{"compound": "cubic perovskite strontium stannate", "method": "LAK", "VRH shear modulus G [GPa]": 101.0, "Young's modulus (Voigt–Reuss–Hill average) [GPa]": 252.4, "elastic modulus C11 [GPa]": 313.4, "elastic modulus C12 [GPa]": 94.76, "elastic modulus C44 [GPa]": 95.88}
{"compound": "Ir3Ni2Si10", "space_group": "I4/mmm", "method": "DFT-PBE", "atomic volume [Å³/atom]": 14.7}